[AM05] ZnSr4O5 in #79 (remark: doubtful): hole effective mass mh* harmonically averaged over directions = 1.470 m_0
[DFT-HSE06] GaZn4Pt2Si in #187: calculated bandgap = 0.0 eV
[PET-MAD-S 1.6 (machine-learned potential)] Ga2AlAs2P in Imm2: formation energy per atom = -0.5 eV atom⁻¹
[DFT-PBEsol] Mg2PdIr2MnTi2 in #115: calculated bandgap = 0.0 eV
[SevenNet-0 (machine-learned potential)] Sc2SbPO6 in R3m: formation energy per atom = -2.5 eV atom⁻¹
[DFT-PBEsol] BaLuCuFeO5 in P4mm, +1.5% uniaxial strain along [110], other dimensions held (remark: not the ground state): mean density of states in a window of roughly ±0.2 eV centred on EF = 0.243 states/eV per atom, spin polarisation near the Fermi level = -5.36 %, max. atomic spin moment ms = 3.441 Bohr magnetons, E_strain = 2.673 meV per atom, uniaxial stress σ (positive in tension) = 4.835 GPa
[DFT-PBEsol] GeBiSbTe4, nanosheet: hole effective mass mh* harmonically averaged over directions = 0.325 m_0
[HSE06+D3] C8H7ClO2Ru in P-1, at 2 GPa: calculated bandgap = 4.0 eV